DFT results

With r²SCAN, we obtain for Se substituting for W in triclinic CuWO4 in P-1 (1 in 4) (remark: not the ground state) an a-axis length of 4.670 angstrom, a lattice parameter b of 4.821 angstrom, a cell length c of 5.811 angstrom, a doped-site bond distance d_avg, averaged over the 6 nearest neighbours of 1.837 angstrom and a volume change per atom of -2.785 %.